{"compound": "(010) Y₅TiN₆ surface", "space_group": "No. 12", "system": "5.0 Å film", "method": "LDA", "remark": "doubtful: it includes the strain energy of another functional's geometry", "surface energy [J/m2]": 2.61}
{"compound": "ferroelectric LiNbO3", "space_group": "R3c", "system": "Ir substituting for Nb, 1 in 8", "method": "HSE06", "remark": "doubtful: it includes the strain energy of another functional's geometry", "substitution energy [eV]": 8.76}
{"compound": "InGaSe₃", "space_group": "No. 11", "system": "nanosheet, 2 layers", "method": "HSE12", "electron affinity [eV]": 4.57}
{"compound": "GaAlSSe₂", "space_group": "No. 9", "system": "neutral Al vacancy, 30-atom cell", "method": "r²SCAN+D3(BJ)", "net spin moment of the cell [μB]": 1, "largest spin moment on one atom [μB]": 0.324}
{"compound": "MgSn₃O₄", "system": "nanosheet", "method": "HSE06", "ionization energy [eV]": 5.57}
{"compound": "CuInSnTe₂Se₂", "space_group": "No. 1", "method": "r2SCAN", "mean electron effective mass [m_e]": 0.10}
{"compound": "TiMo₃", "system": "(010) slab, about 9 Å thick ({110} on the underlying cubic axes), with Ta for the outermost Ti", "method": "mBEEF", "work function [eV]": 4.60}
{"compound": "SmSeO₃Cl", "space_group": "No. 62", "system": "Sm-site Y, 1 in 4", "method": "r2SCAN", "substitution energy [eV]": -0.88}
{"compound": "(010) Ga₂BP₃ surface", "space_group": "No. 8", "system": "10.9 Å film", "method": "HSE06", "remark": "doubtful: it includes the strain energy of another functional's geometry", "surface energy [J/m2]": 0.88}
{"compound": "Fe₃Co₄NiB₄", "space_group": "No. 38", "method": "r2SCAN", "lattice constant a [Å]": 7.038, "lattice constant b [Å]": 4.158, "lattice constant c [Å]": 7.226}
{"compound": "NbWTi₂C₄", "space_group": "No. 166", "system": "neutral antisite W on the Nb sublattice, 32-atom cell, from the pure elements", "method": "MACE-MPA-0 (machine-learned potential)", "formation energy [eV]": 0.86}
{"compound": "ZrNiCuAl", "space_group": "No. 187", "system": "Zr-site Ti (8-fold site), 1 in 8", "method": "PET-OMat-S (machine-learned potential)", "substitution energy [eV]": 0.40}
{"compound": "Cu2Sb-type manganese aluminum germanide", "space_group": "No. 129", "system": "Al-site Co, 1 in 8", "method": "PBEsol+SOC", "density of states within about 0.4 eV of the Fermi level [states/eV per atom]": 0.492, "net spin moment of the cell [μB]": 18.05, "largest spin moment on one atom [μB]": 2.112, "largest orbital moment on one atom, in size [μB]": 0.093}
{"compound": "YTiNbIr2", "space_group": "I-4m2", "system": "(100) surface, 8.6 Å film", "method": "r²SCAN+SOC", "surface energy [J/m2]": 2.05}
{"compound": "Co₈N", "space_group": "No. 225", "method": "r2SCAN", "net magnetic moment [μB/atom]": 1.47}
{"compound": "PdAuAg4", "space_group": "C2/m", "system": "(010) surface, 8.1 Å film", "method": "HSE06", "work function [eV]": 4.34}
{"compound": "TeO2", "space_group": "P212121", "system": "Mn substituting for Te, 1 in 8", "observed": "undoped TeO2 (α, P41212): optical gap 3.75 eV", "method": "SCAN", "theoretical widest gap near the Fermi level [eV]": 1.883, "theoretical gap between filled and empty levels [eV]": 1.883}
{"compound": "(101̄0) Y₃PtGa₃Sn₂ surface", "space_group": "No. 189", "system": "12.5 Å film", "method": "optB88-vdW", "work function [eV]": 3.54}
{"compound": "Ni₅Ru₃", "space_group": "No. 38", "method": "WC", "remark": "doubtful: it includes the strain energy of another functional's geometry", "energy of mixing from Ru and Ni in the P63/mmc structure [meV/atom]": 109.6}
{"compound": "ZrReSe₄", "space_group": "No. 2", "system": "neutral Re vacancy, 36-atom cell", "method": "r²SCAN+D3(BJ)", "density of states within about 0.4 eV of the Fermi level [states/eV per atom]": 0.427}
{"compound": "1T-titanium(IV) selenide", "method": "N12", "density of states within about 0.4 eV of the Fermi level [states/eV per atom]": 0.381}
{"compound": "(101̄0) RhNiP surface", "space_group": "No. 189", "system": "15.3 Å film", "method": "r2SCAN", "theoretical band gap [eV]": 0.00}
{"compound": "Ag26Ge", "space_group": "Fm-3m", "method": "HSE06", "density of states within about 0.4 eV of the Fermi level [states/eV per atom]": 0.239}
{"compound": "(010) ScTa₂Ru surface", "space_group": "No. 71", "system": "9.0 Å film", "method": "LDA", "remark": "doubtful: it includes the strain energy of another functional's geometry", "surface energy [J/m2]": 2.48}
{"compound": "NbV2W9", "space_group": "Immm", "method": "r2SCAN", "shear modulus (Hill average) [GPa]": 124.9, "Young's modulus (Hill average) [GPa]": 327.2, "energy of mixing from VW3 and NbW3 in the Fm-3m structure [meV/atom]": 9.695, "Poisson's ratio (Hill average)": 0.310, "longitudinal speed of sound in a polycrystal [km/s]": 5.257, "transverse speed of sound in a polycrystal [km/s]": 2.759}
{"compound": "(101̄0) NiCuSb₂ surface", "space_group": "No. 164", "system": "3.5 Å film", "method": "r2SCAN", "surface energy [J/m2]": 0.59}
{"compound": "ordered PtSe₁.₅Te₀.₅", "space_group": "No. 6", "system": "nanosheet, 1 layer", "method": "r²SCAN+D3(BJ)+SOC", "remark": "doubtful", "ionization energy [eV]": 5.04}
{"compound": "MgRuNiGa", "space_group": "No. 216", "system": "neutral Ni vacancy, 32-atom cell", "method": "r2SCAN", "density of states within about 0.4 eV of the Fermi level [states/eV per atom]": 0.449}
{"compound": "TaNbRu5Co", "space_group": "P4/mmm", "system": "Fe substituting for Co, 1 in 4", "method": "BEEF-vdW", "remark": "doubtful", "net spin moment of the cell [μB]": 0.806}
{"compound": "(110) CoNi₃Cu₂ surface", "space_group": "No. 99", "system": "7.0 Å film", "method": "r2SCAN", "mean distance to the nearest neighbour [Å]": 2.408, "distance between the film's outermost nuclei [Å]": 5.267, "shortest distance between two atoms [Å]": 2.359}
{"compound": "Sr₄SnS₅", "space_group": "No. 87", "method": "LDA", "onset of strong absorption (10 per μm) [eV]": 1.646, "refractive index at 193 nm": 1.929, "extinction coefficient at 193 nm": 1.480}
{"compound": "(010) NbMo₅ surface", "space_group": "No. 12", "system": "6.7 Å film", "method": "HSE03", "theoretical band gap [eV]": 0.00}